Computed values

Formula; Space group; Functional; Result
Au2 Ga4 Mg3; C2/m; r2SCAN; "single-crystal elastic constant C44 26.0 GPa; single-crystal elastic constant C55 34.3 GPa; single-crystal elastic constant C66 31.0 GPa; single-crystal elastic constant C15 -12.4 GPa; single-crystal elastic constant C25 -9.4 GPa; single-crystal elastic constant C35 -15.4 GPa"
Ga2 Mg9 Sr1; I4_1/amd; r2SCAN; "single-crystal elastic constant C11 71.4 GPa; single-crystal elastic constant C12 26.8 GPa; single-crystal elastic constant C13 21.7 GPa; single-crystal elastic constant C33 73.3 GPa; single-crystal elastic constant C44 19.8 GPa; single-crystal elastic constant C66 25.0 GPa"
La4FeZn; C2/c; r2SCAN; single-crystal elastic constant C46 0.9 GPa
Ta2MoCo; P4/mmm; r2SCAN; "single-crystal elastic constant C11 379 GPa; single-crystal elastic constant C12 161 GPa; single-crystal elastic constant C13 140 GPa; single-crystal elastic constant C33 366 GPa; single-crystal elastic constant C44 60.0 GPa; single-crystal elastic constant C66 70.8 GPa"
Ge4 Ni6 Sc1; P-6m2; r2SCAN; "single-crystal elastic constant C11 236 GPa; single-crystal elastic constant C12 140 GPa; single-crystal elastic constant C13 132 GPa; single-crystal elastic constant C33 240 GPa; single-crystal elastic constant C44 68.9 GPa"
Ga2 O5 Sr2; Pbca; r2SCAN; "single-crystal elastic constant C11 117 GPa; single-crystal elastic constant C12 43.8 GPa; single-crystal elastic constant C13 73.2 GPa; single-crystal elastic constant C22 120 GPa; single-crystal elastic constant C23 58.9 GPa; single-crystal elastic constant C33 146 GPa"
V3Rh2; I4/mmm; r2SCAN; "single-crystal elastic constant C11 283 GPa; single-crystal elastic constant C12 182 GPa; single-crystal elastic constant C13 168 GPa; single-crystal elastic constant C33 295 GPa; single-crystal elastic constant C44 69.8 GPa; single-crystal elastic constant C66 85.4 GPa"
Al2 As4 Ba2 Sr1; C2/m; r2SCAN+rVV10; "single-crystal elastic constant C44 17.8 GPa; single-crystal elastic constant C55 21.0 GPa; single-crystal elastic constant C66 30.5 GPa; single-crystal elastic constant C15 4.2 GPa; single-crystal elastic constant C25 -0.2 GPa; single-crystal elastic constant C35 9.4 GPa"